First-principles data

CoGeY (No. 129), Co<sub>Y</sub> (q = 0), vs. pure elements, 24 atoms/cell / hybrid DFT (HSE06) (remark: doubtful: it includes the strain energy of another functional's geometry) / formation energy E<sub>f</sub> -0.79 eV
In<sub>2</sub>Pd<sub>9</sub>Y (No. 123), Pd<sub>In</sub> (q = 0), vs. pure elements, 24 atoms/cell / DFT (r2SCAN) / formation energy E<sub>f</sub> 2.06 eV